1. Zr4O (Pm-3m, No. 221), neutral vacant zirconium site (14-fold site), 40-atom simulation cell: AM05 DOS near EF (about ±0.4 eV) 0.862 states/eV per atom
2. CaMg14Zr (P4/mmm, No. 123), neutral vacant magnesium site (site 1 of 5), 32-atom simulation cell: DFT-LDA DOS near EF (about ±0.4 eV) 0.609 states/eV per atom
3. ZrTe2 (P63mc, No. 186): r2SCAN+D3(BJ) DOS near EF (about ±0.4 eV) 0.275 states/eV per atom
4. CuHgCo2S4 (P2/m, No. 10): r2SCAN meta-GGA DOS near EF (about ±0.4 eV) 0.406 states/eV per atom, mixing enthalpy with respect to R-3m HgCoS2 and R-3m CuCoS2 28.54 meV/atom
5. Ba3Nb2TiO9 (P-3m1, No. 164), neutral fluorine at an interstitial site, 30-atom simulation cell: DFT (PBEsol) DOS near EF (about ±0.4 eV) 0.209 states/eV per atom
6. TaNbN2 (P-3m1, No. 164), neutral nitrogen self-interstitial, 36-atom simulation cell: r2SCAN meta-GGA DOS near EF (about ±0.4 eV) 0.321 states/eV per atom
7. SmNi2Ge2 (I4/mmm, No. 139): r2SCAN meta-GGA DOS near EF (about ±0.4 eV) 1.268 states/eV per atom, spin polarization P close to the Fermi level 39.48 %, maximum atom-resolved spin moment 5.565 μB
8. BiRu3O6 (R3, No. 146): HSE06 hybrid DFT DOS near EF (about ±0.4 eV) 0.433 states/eV per atom